OH-terminated amorphous SiO2 (4.1 OH nm⁻²), band of the scissor of SiH2 bonded to I and O (one mode per cell) at the reacting site after the step O-H* + SiH2I2 → O-SiH2I* + HI, 1.5 nm² cell | rev-vdW-DF2 (remark: such values missed their lab check in r2SCAN+rVV10; one small patch, and a learned potential made the glass; the product may have lower forms) | harmonic wavenumber 923 cm-1
(2×1)-reconstructed Si(100) surface with each dimer atom capped by a single H, band of the Si-B stretch of B bonded to two Cl and Si (mixed with the symmetric B-Cl stretch of Cl bonded to B; one mode per cell) at the reacting site after the step Si-H* + BCl3 → Si-BCl2* + HCl, 1.2 nm² cell | DFT (PBEsol) (remark: the product may have lower forms) | harmonic wavenumber 851 cm-1